Computed values

La on Hf's site next to La on Hf's site in monoclinic HfO2 (space group P21/c) (charge -1, spin 1/2, about C1 symmetry, nucleus: O with 3 Hf at 2.06 to 2.13 Å, 2.51 Å from the atom with the most spin) was studied in r2SCAN on HSE06 geometries (remark: this charge is never the stable one; the sign means little, as η is near 1), where its nuclear quadrupole coupling constant of ¹⁷O equals -1.39 MHz.
$\mathrm{Cl_{O}}$–$\mathrm{Ga_{Al}}$ in alpha-Al$_{2}$O$_{3}$ (space group #167) (charge 0, spin 1/2, about C1 symmetry, nucleus: O with 3 Al at 1.83 to 1.93 Å and 1 Ga at 1.98 Å, 1.98 Å from the atom with the most spin) was studied in PBEsol on HSE06 geometries (remark: this charge is never the stable one; the sign means little, as η is near 1), where its nuclear quadrupole coupling constant of ¹⁷O equals 1.60 MHz.
The $\mathrm{Te_{O}}$ defect in baddeleyite (ZrO$_{2}$) (charge +1, spin 1/2, on the O site with 3 Zr at a mean 2.09 Å, about C1 symmetry, nucleus: O with 4 Zr at 2.18 to 2.30 Å and 1 O at 2.51 Å, 2.88 Å from the atom with the most spin) was studied in PBEsol on HSE06 geometries (remark: this charge is never the stable one; the sign means little, as η is near 1), where its nuclear quadrupole coupling constant of ¹⁷O equals -0.66 MHz.
Within r2SCAN on HSE06 geometries, Ca on Ga's site next to Fe on Ga's site in beta-Ga2O3 (space group C2/m) (charge -1, spin 5/2, on the Ga site with 6 O at a mean 2.00 Å and the Ga site with 6 O at a mean 2.00 Å, about C1 symmetry, nucleus: O with 2 Ga at 1.83 to 1.97 Å, 1 Fe at 2.07 Å and 1 Ca at 2.31 Å, 2.07 Å from the atom with the most spin) is found to have a nuclear quadrupole coupling constant of ¹⁷O of 4.11 MHz and a spin density integrated over the atom's Voronoi cell of 0.098 electrons.
The $\mathrm{Ni_{Ge}}$ defect in rutile GeO$_{2}$ (space group #136) (charge -2, spin 1, about D2h symmetry, nucleus: O with 2 Ge at 1.81 Å and 1 Ni at 1.99 Å, 1.99 Å from the atom with the most spin, mean of 4 alike) was studied in HSE06 (remark: the sign means little, as η is near 1), where its nuclear quadrupole coupling constant of ¹⁷O equals -7.22 MHz and its asymmetry parameter of the electric-field-gradient (EFG) tensor equals 0.93.
The $\mathrm{Ca_{Y}}$ defect in C-type Y$_{2}$O$_{3}$ (charge 0, spin 1/2, on the Y site with 6 O at a mean 2.28 Å, about C1 symmetry, nucleus: O with 3 Y at 2.24 to 2.28 Å and 1 Ca at 2.37 Å, 2.96 Å from the atom with the most spin) was studied in r2SCAN on HSE06 geometries (remark: a lower, rearranged state exists), where its nuclear quadrupole coupling constant of ¹⁷O equals 1.08 MHz and its spin density integrated over the atom's Voronoi cell equals 0.043 electrons.
$\mathrm{F_{O}}$–$\mathrm{Va_{O}}$ in hexagonal La$_{2}$O$_{3}$ (charge -3, spin 1, on the O site with 6 La at a mean 2.73 Å and the O site with 4 La at a mean 2.39 Å, about C1 symmetry, nucleus: O with 4 La at 2.36 to 2.45 Å, 5.97 Å from the atom with the most spin) was studied in PBEsol on HSE06 geometries (remark: the ground state is unsure; the sign means little, as η is near 1), where its nuclear quadrupole coupling constant of ¹⁷O equals 0.40 MHz.
W on Hf's site in HfZrO4 (space group Pc) (polar orthorhombic phase, Hf and Zr in alternate (001) planes, charge 0, spin 1, about C1 symmetry, nucleus: O with 1 W at 2.09 Å, 2 Zr at 2.16 to 2.27 Å and 1 Hf at 2.23 Å, 2.09 Å from the atom with the most spin) was studied in r2SCAN on HSE06 geometries, where its nuclear quadrupole coupling constant of ¹⁷O equals 1.54 MHz and its spin density integrated over the atom's Voronoi cell equals 0.063 electrons.
Within PBEsol on HSE06 geometries, $\mathrm{La_{Hf}}$–$\mathrm{Va_{O}}$ in HfSiO$_{4}$ (space group #141) (charge 0, spin 1/2, about Cs symmetry, nucleus: O with 1 Si at 1.64 Å and 2 Hf at 2.11 to 2.32 Å, 3.29 Å from the atom with the most spin, mean of 2 alike) (remark: this charge is never the stable one; the sign means little, as η is near 1) is found to have a nuclear quadrupole coupling constant of ¹⁷O of -2.75 MHz.
The $\mathrm{Co_{Ti}}$ defect in rutile (TiO$_{2}$) (charge +1, spin 1, about C1 symmetry, nucleus: O with 3 Ti at 1.90 to 2.02 Å, 2.83 Å from the atom with the most spin) was studied in DD-PBE0 on HSE06 geometries (remark: this charge is never the stable one; the sign means little, as η is near 1), where its nuclear quadrupole coupling constant of ¹⁷O equals 1.46 MHz.
Within r2SCAN on HSE06 geometries, $\mathrm{B_{Mg}}$–$\mathrm{N_{O}}$ in MgO (space group #225) (charge +1, spin 1/2, about Cs symmetry, nucleus: O with 6 Mg at 2.08 to 2.18 Å, 2.93 Å from the atom with the most spin, mean of 2 alike) (remark: this charge is never the stable one) is found to have a nuclear quadrupole coupling constant of ¹⁷O of -0.94 MHz and a spin density integrated over the atom's Voronoi cell of 0.051 electrons.